| crystal | symmetry | case | method | remark | result |
|---|---|---|---|---|---|
| Mg$_2$ZrRh | P4mm | (110) slab, 9.2 Å thick film | r²SCAN+rVV10 | - | E$_{vac}$ − E$_F$ 3.9 eV |
| TaTcIrAl | F$\bar{4}$3m | - | DFT-PBEsol | without LO-TO splitting | maximum zone-center phonon frequency (no LO-TO splitting) 303 cm⁻¹ |
| Ta$_2$NbVN$_4$ | P$\bar{6}$m2 | (11$\bar{2}$0) slab, 7.2 Å thick film | MS-B86bl | doubtful | E$_{vac}$ − E$_F$ 4.0 eV |
| Hf$_3$Zr$_3$TaN$_8$ | R$\bar{3}$m | Ta$_{Hf}^{0}$, pure-element reservoirs, 30-atom supercell | PET-OMat-S (machine-learned potential) | - | ΔE$_f$ 1.6 eV |
| cubic CaSiO$_3$ perovskite | - | Co$_{Ca}$, dopant: Co, 25% | DD-RSH-CAM | - | net spin magnetisation per cell 3 μ_B |
| KIrS$_2$ | R$\bar{3}$m | S$_{i}^{0}$, 28-atom simulation cell | GW (G0W0@r²SCAN) | - | computed largest E$_g$ near the Fermi energy 2.208 eV; computed HOMO-LUMO gap 2.208 eV |
| Ir$_6$NiGa$_5$ | - | thin film exposing the (001) face, film thickness ~13 Å, {110}-oriented with respect to the parent cubic axes, Al in place of the outermost Ga | DFT (LDA) | - | D(E) averaged from about 0.2 eV below to about 0.2 eV above E$_F$ 0.692 states/eV per atom; highest spin moment of any atom 0.001 μ_B |
| MgAgBi | P4/nmm | (001) slab, 20.6 Å thick film | hybrid DFT (HSE06) | - | computed E$_g$ 0.0 eV |
| HfZr$_3$Zn$_8$ | P3m1 | V$_{Zr}^{0}$ (next to 1 Hf, 12 Zn and 3 Zr), pure-element reservoirs, 36-atom supercell | DFT-PBEsol | - | ΔE$_f$ 1.9 eV |
| Au$_2$AgCuIn$_2$ | P$\bar{4}$m2 | H$_{i}^{0}$, 24-atom simulation cell | DFT-PBEsol | - | D(E) averaged from about 0.4 eV below to about 0.4 eV above E$_F$ 0.352 states/eV per atom |
| AlInCu | Ima2 | - | DFT (r2SCAN) | - | power reflection coefficient at 589 nm 76.22 %; extinction coefficient k at 589 nm 6.015; refractive index at 193 nm 0.481; extinction coefficient k at 193 nm 2.089 |
| Sr$_3$AsClBr$_2$ | P4/mmm | I$_{Br}$, 1/8 substitution | hybrid DFT (HSE06) | - | computed largest E$_g$ near the Fermi energy 2.247 eV; computed HOMO-LUMO gap 2.247 eV |
| In$_4$AlP$_5$ | I$\bar{4}$m2 | - | MGGAC | - | hole effective mass (harmonic mean over directions) 0.295 m_0 |
| SrIr$_2$As$_2$ | I4/mmm | (100) slab, 6.1 Å thick film | DFT (LDA) | - | D(E) averaged from about 0.2 eV below to about 0.2 eV above E$_F$ 0.545 states/eV per atom |
| CsInVCl$_6$ | P312 | - | DFT (r2SCAN) | not the ground state | highest spin moment of any atom 2.575 μ_B |
| HfZrSnSe6 | - | Ta substituting for Zr in a sheet, 1 in 4 | hybrid DFT (HSE06) | doubtful | computed largest E$_g$ near the Fermi energy 0.663 eV |
| Sr$_2$MgBi$_2$ | Cmc2$_1$ | - | DFT-PBEsol | - | incompressibility 29 GPa |
| Ti3TaC | C2/m | F substituting for C, 1 in 6 | SOGGA11 | - | D(E) averaged from about 0.4 eV below to about 0.4 eV above E$_F$ 1.110 states/eV per atom |
| Fe$_2$CoNi$_9$ | P4/mmm | Mn$_{Co}$, 1/4 substitution | r²SCAN+rVV10 | - | ΔE$_{sub}$ -1.1 eV |
| Ni2CuAl2 | R3m | (11-20) surface, 6.7 Å film | DFT (r2SCAN) | - | E$_{vac}$ − E$_F$ 4.4 eV |
| Zn$_4$Se$_3$Te | Pmm2 | Sb$_{Te}$, 1/4 substitution | r²SCAN+D4 | - | ΔE$_{sub}$ 1.6 eV |
| Ag$_4$Al$_3$ | R3 | - | DFT (LDA) | - | D(E) averaged from about 0.4 eV below to about 0.4 eV above E$_F$ 0.310 states/eV per atom |
| W$_4$Ag | I4/m | Mg$_{Ag}$, 1/5 substitution | DFT (r2SCAN) | - | ΔE$_{sub}$ -1.0 eV |
| K$_2$MgCoH$_6$ | P$\bar{3}$ | Li$_{i}^{0}$, pure-element reservoirs, 30-atom supercell | PET-OMat-S (machine-learned potential) | - | ΔE$_f$ 0.9 eV |